First-principles data

Calculations on the complex formed by a Si-for-Ga substitution and the H interstitial in α-gallium nitride (charge 0, Cs symmetry, atom: the defect's Si, with 1 H and 4 N as neighbours) with r²SCAN yield a single-atom spring constant k_max along the stiffest direction with all other atoms clamped of 28.2 eV/Å², a self-force constant along the middle principal axis with the rest of the lattice frozen of 27.4 eV/Å² and an on-site force constant along the softest direction (all other atoms fixed) of 19.8 eV/Å². Calculations on a Cl atom (bonded to Hf; one of 4 alike) of intact adsorbed HfCl4 on dehydrated amorphous SiO2 with strained, exposed Si sites and 1.4 free OH/nm² (adsorbed at a surface density of 0.69 × 10¹⁴ per cm²) with r2SCAN+rVV10 (remark: one small patch, and a learned potential made the glass; the surface is metastable, as it has a lower form; at best metastable, as a reacted form is lower) yield a bond distance R(Cl–Hf) of 2.36 Å and a vertical offset Δz from the highest non-H atom of the pre-adsorption surface of 0.8 Å. Calculations on a Ga atom (bonded to 4 O; 3.24 Å from the defect) at interstitial H (charge -1; as a hydroxyl; nearest metals Zn at 2.4 Å, In at 2.6 Å, In at 3.0 Å, Ga at 3.2 Å and Ga at 3.2 Å) in InGaZnO4 (amorphous, low density, 5.24 g/cm³) with r²SCAN (remark: not checked against measurements; a learned potential made the glass; metals trap two of the electrons, and in HSE06 such forms are almost never as stable as charge +1; includes a lasting rearrangement of the glass; without the cell's charged background, about 0.2 eV higher per unit of positive charge; with the core hole its sign may differ) yield an initial-state chemical shift of the Ga 1s binding energy from its mean in the defect-free film of 0.31 eV and a Ga 1s binding energy shift in the initial-state approximation, relative to the same atom without the defect of 0.05 eV. With LAK on r2SCAN geometries, we obtain for an O atom (bonded to 1 In and 3 Zn at 1.97 to 2.07 Å) in amorphous oxide of In and Zn in the atomic ratio 1:2 (defect-free quenched configuration #2) (remark: such values missed their lab check; a learned potential made the glass) a ¹⁷O C_Q of -1.11 MHz. With transition-state theory on r2SCAN+rVV10, we obtain for the reaction Si-N + HF → Si-F + H-N of one molecule with one Si-N bond in amorphous Si4O5N2 (at one 1.71 Å bond picked as typical, with the attacked Si bonded to 1 O and 3 N, and the leaving N to 3 Si at angles of 113° and 119° to the bond) (remark: not checked against measurements; a learned potential made the glass; the attacked bond doesn't fully break; no tunnelling or back reaction) a common logarithm of the preexponential factor A in s⁻¹ (T = 25 °C, zero-point contribution included) of 13.4, a log10 of the first-order rate constant in s⁻¹ at 400 °C for a molecule adjacent to the bond of 1.0, a lg r at 400 °C (reaction frequency r per bond in s⁻¹, gas uptake equilibrated at 1 bar) of -2.1, a common logarithm of the preexponential factor A in s⁻¹ (T = 400 °C, zero-point contribution included) of 12.6, a log10 of the first-order rate constant in s⁻¹ at 900 °C for a molecule adjacent to the bond of 5.7 and a lg r at 900 °C (reaction frequency r per bond in s⁻¹, gas uptake equilibrated at 1 bar) of 1.2. With PBEsol ΔSCF on r2SCAN geometries, we obtain for the complex formed by a N-for-O substitution and a Si-for-Hf substitution in monoclinic hafnium oxide (charge -1, on the O site with 4 Hf at 2.14 to 2.25 Å, atom: N with 1 Si at 1.76 Å and 3 Hf at 2.22 to 2.30 Å, part of the defect) (remark: such values missed their lab check) a N 1s core-level binding energy shift relative to substitutional N on the O site in charge state -1 of 0.63 eV. Calculations on a short-circuited ZrB2(0001)/Al0.67Sc0.33N(0001)/ZrB2(0001) capacitor with a wurtzite film and B-terminated electrodes (8 cation planes thick, ordered alloy with zigzag chains of the rarer cation, AlB2-type ZrB2 strained to fit the film, abrupt single-domain model, planes counted from the interface that the polarization points away from) with r2SCAN+rVV10 (remark: not checked against measurements) yield an average cation charge from Bader analysis in cation layer 1 of 2.22 e, an average cation charge from Bader analysis in cation layer 2 of 2.23 e, an average cation charge from Bader analysis in cation layer 3 of 2.23 e, an average cation charge from Bader analysis in cation layer 4 of 2.23 e, an average cation charge from Bader analysis in cation layer 5 of 2.23 e and an average cation charge from Bader analysis in cation layer 6 of 2.23 e. Calculations on an O atom (neighbours Zn at 1.93 Å (which has 5 O), Zn at 1.97 Å (4 O), In at 2.13 Å (5 O), In at 2.17 Å (6 O); 2.39 Å from the defect) at interstitial H (charge 0; as H on metal; nearest metals Zn at 1.7 Å, In at 1.9 Å, In at 2.8 Å, Zn at 2.9 Å and Zn at 3.0 Å) in amorphous In-Ga-Zn oxide (In:Ga:Zn = 3:1:2) with LAK on r2SCAN geometries (remark: a learned potential made the glass; the structure isn't a minimum in HSE06; this form is never the stable one in HSE06) yield a ¹⁷O isotropic hyperfine coupling constant of -30.6 MHz, an oxygen-17 principal hyperfine parameter A of smallest magnitude of -9.9 MHz, an intermediate-magnitude principal value of the ¹⁷O hyperfine tensor of -10.1 MHz and a largest-magnitude principal component of the oxygen-17 hyperfine interaction of -71.8 MHz.